Computed values

When an Mo atom inserted into amorphous Ta3N5 (charge +6 e, most stable site in each amorphous cell, cell-averaged) is calculated with DFT-r2SCAN (remark: this method missed its lab check; a learned potential made the glass), the nearest-neighbor distance of Mo is 1.83 Å.